Simulation summary

amorphous Al2O3 on an amorphous InGaZn4O7 substrate, N on O's site with added H (charge +5; spin moment 1 μB; 1.1 Å into the amorphous InGaZn4O7 from the interface; nearest its centre are O at 0.9 Å, H at 1.3 Å and N at 1.3 Å) in a stack
functional: PBEsol on HSE06 geometries
remark: atoms' shifts narrowly missed their lab check; one small model of the interface; includes a wider rearrangement of the stack; atoms move off their sites
initial-state O 1s BE with the defect minus that without it, for one atom 0.9 Å from the defect center: 3.10 eV
initial-state O 1s BE with the defect minus that without it, for one atom 1.6 Å from the defect center: 3.26 eV
initial-state O 1s BE with the defect minus that without it, for one atom 2.1 Å from the defect center: 1.82 eV
initial-state Zn 2p BE with the defect minus that without it, for one atom 2.4 Å from the defect center: 1.18 eV
initial-state Zn 2p BE with the defect minus that without it, for one atom 2.5 Å from the defect center: 1.80 eV
initial-state Zn 2p BE with the defect minus that without it, for one atom 2.9 Å from the defect center: 1.00 eV

amorphous In-Ga-O with In:Ga = 1:5, O atom (bonded to 3 Ga; 3.97 Å from the defect) at interstitial H (charge -1; as a hydroxyl; nearest metals Ga at 2.5 Å, Ga at 2.5 Å, Ga at 2.6 Å, Ga at 2.6 Å and Ga at 3.0 Å)
functional: LAK on r2SCAN geometries
remark: such values missed their lab check; a learned potential made the glass; metals trap two of the electrons, and in HSE06 such forms are almost never as stable as charge +1
¹⁷O quadrupole coupling C_Q (eQV_zz/h): 6.39 MHz

solid SnF4 in I4/mmm, etch reaction SnF4(s) + Hacnac(g) → SnF3(acnac)(g) + HF(g) (acnac = 4-iminopent-2-en-2-olate)
functional: rev-vdW-DF2//r2SCAN+rVV10
remark: only r2SCAN+rVV10 has a lab check's verdict
overall reaction energy, normalised to the number of atoms removed: 0.91 eV

amorphous InGaZnO4 surface with 6.9 OH groups per nm², band of the Ga-O stretch of O bonded to Ga and Mo (mixed with the Mo-O stretch of O bonded to Ga and Mo; one mode per cell) at the reacting site before the step O-H* + O-MoO2Cl* → (O)2MoO2* + HCl (earlier: MoO2Cl2 binds at O-H and loses Cl as HCl), 1.2 nm² surface cell
functional: r2SCAN+rVV10
remark: such values missed their lab check in r2SCAN+rVV10; one small patch, and a learned potential made the glass; less sure, as it couples to atoms that were held
harm. freq.: 484 cm^-1
ν̃_harm with H replaced by ²H: 479 cm^-1

PtAl in P213, free-standing 3.1 nm thick (110) film, 54 atomic layers, both faces Al-terminated and cut 0.65 Å above the next Al/Pt layer
functional: r²SCAN
remark: not checked against measurements
excess energy with respect to bulk at 0 K: 0.112 eV per atom
effective surface energy γ_eff at 0 K (excess energy per nominal area): 1.92 J m-2

bare Ru(0001) surface, band of the antisymmetric deformation of CH3 bonded to O (2 modes per cell) at the reacting site before the step OMe* → H2C=O* + H* (earlier: OMe is adsorbed alone), 1.0 nm² surface cell
functional: rev-vdW-DF2
remark: such values missed their lab check in r2SCAN+rVV10
harmonic vibrational frequency (intensity-weighted average): 1420 cm^-1

zinc-blende InP, H–vacancy complex (H_i–V_P), charge +1, spin 1/2, about Cs symmetry, nucleus: P with 4 In at 2.54 to 2.56 Å, 2.56 Å from the atom with the most spin, mean of 2 alike
functional: DD-PBE0 on HSE06 geometries
remark: this charge is never the stable one; the isotropic part lacks core polarization
A_iso(³¹P): 118 MHz
anisotropic part of the ³¹P hyperfine tensor, (A∥ − a_iso)/2: 22.7 MHz

CO on GaN(0001) with a 3/4-monolayer H termination on surface Ga (25% of top Ga uncapped), molecular adsorbate, areal density 0.95 nm⁻²
functional: ωB97M-V//r2SCAN+rVV10
remark: not checked against measurements; the slab has an unscreened polarization field
binding energy to the surface (negative if bound): -0.76 eV

RuTi in Pm-3m, K on Ti's site
functional: optB86b-vdW on r2SCAN geometries
remark: not checked against measurements; may not be converged with the cell's size
solution energy of K relative to bulk K and bulk Ti: 6.29 eV

gas-phase ligand exchange between ZrH2Cl2 and SiH4 to form ZrH3Cl and SiH3Cl
functional: ωB97X-D3(BJ)
d(Zr-Cl) for the reacting bond of reactant 1: 2.32 Å
Mayer bond order of the reacting Zr-Cl bond in the first reactant: 1.11
Hirshfeld atomic charge on zirconium in reactant 1: 0.67 e
R_Si–H (reacting bond in reactant 2): 1.48 Å
Mayer's bond order for the reacting silicon-hydrogen bond in the second-listed reactant: 0.96
Hirshfeld atomic charge q(Si) in the second reactant: 0.29 e

Pt(001) top electrode / P4mm PbTiO3(001) / SrO-terminated SrRuO3(001) bottom electrode stack under short-circuit conditions, 17 cation planes ending in TiO2, cubic perovskite SrRuO3 and fcc Pt electrodes coherently matched to the film, abrupt single-domain model, P pointing from the top interface toward the bottom after self-switching from the opposite polarity
functional: r2SCAN+rVV10
remark: the same calculation in HSE06 missed its lab check; carriers spilled into the film in r2SCAN+rVV10, so barriers and fields reflect a pinned band edge, not the interface
E_C − E_F at the interface that the polarisation points away from: 0.74 eV
conduction-band offset from the electrode Fermi level (P toward the interface): -0.32 eV
hole barrier height for polarization directed away from the interface: 1.25 eV
hole Schottky barrier height with polarization pointing toward the interface: 2.31 eV

bare Mo(110), Hf atom (bonded to 4 O, and to Mo of the surface) of intact adsorbed Hf(OiPr)4, coverage 0.65 per nm²
functional: r2SCAN ΔSCF on r2SCAN+rVV10 geometries
remark: its lab check passed, but had no case like this; its calibration, in a metal, may not carry over; less sure for a transition metal in a compound
Hf 4f7/2 binding energy (referenced to the Fermi level, calibrated to one measured line): 15.31 eV